r2SCAN gives a regular Si atom (as a self-trapping site) near the interface of La-doped HfO2/SiO2 on Si(001) (2.0 Å into the amorphous SiO2 from interface 4, the lower (001) face of Si against SiO2, at a site bonded to 4 O, Fermi level at the VBM of Si) (remark: one site in one model; not checked against measurements) a formation energy from the neutral site as built (charge 0) of 0.00 eV.